HgCN2 (space group P2_1/c, No. 14), under an applied pressure of 4 GPa by r2SCAN+rVV10 => maximum distance from Hg to its first-shell neighbors 2.096 Å, volume strain εV -9.362 %
ordered Cd0.5Hg0.5S (space group Pna2_1, No. 33), (001)-plane biaxial strain: -0.75% by hybrid DFT (HSE06) => maximum distance from Hg to its first-shell neighbors 2.562 Å, ε⊥ (normal to the (001) plane) 0.660 %
montroydite (HgO) (space group Pnma, No. 62), (010)-plane biaxial strain: -0.8% by HSE06+D3 => maximum distance from Hg to its first-shell neighbors 2.031 Å, ε⊥ (normal to the (010) plane) 0.901 %
Cu2HgSiSeTe3 (space group Cm, No. 8), (100)-plane biaxial strain: +3% by DFT (r2SCAN) => maximum distance from Hg to its first-shell neighbors 2.872 Å, ε⊥ (normal to the (100) plane) -1.844 %
ordered Hg0.5Zn0.5Se0.5Te0.5 (space group Pmn2_1, No. 31), +1% [100] uniaxial strain by DFT (r2SCAN) => maximum distance from Hg to its first-shell neighbors 2.819 Å, mean transverse normal strain -0.316 %
C16H10HgN4O2 (space group P-1, No. 2), under an applied pressure of 2 GPa by r2SCAN+D3(BJ) => maximum distance from Hg to its first-shell neighbors 2.044 Å, volume strain εV -9.078 %
HgN2 (space group C2/m), at 0.5 GPa by DFT-PBEsol => maximum distance from Hg to its first-shell neighbors 3.592 Å, volume strain εV -11.83 %
HgGaCl4 (space group P-1, No. 2), -1.2% [100] uniaxial strain by HSE06+D3 => maximum distance from Hg to its first-shell neighbors 2.574 Å, mean transverse normal strain 0.270 %
Hf3CdHg2Ga6 (space group C2/m, No. 12), under an applied pressure of 3 GPa by DFT (r2SCAN) => maximum distance from Hg to its first-shell neighbors 2.990 Å, volume strain εV -2.567 %
Hg3Bi2S2Cl8 (space group C2/m, No. 12), (100)-plane biaxial strain: +1.6% by r2SCAN+D3(BJ) => maximum distance from Hg to its first-shell neighbors 2.420 Å, ε⊥ (normal to the (100) plane) -1.309 %
MgZn3Hg2Te6 (space group C2, No. 5), (001)-plane biaxial strain: -1.6% by hybrid DFT (HSE06) => maximum distance from Hg to its first-shell neighbors 2.821 Å, ε⊥ (normal to the (001) plane) 1.910 %